Calculated properties

tetragonal ZnMg₂CaN in No. 123; DFT (LDA) (remark: doubtful: the cell and its end members may not have kept one structure); mixing energy relative to Ca₃ZnN and Mg₃ZnN in the Pm3̄m structure 23.63 meV atom⁻¹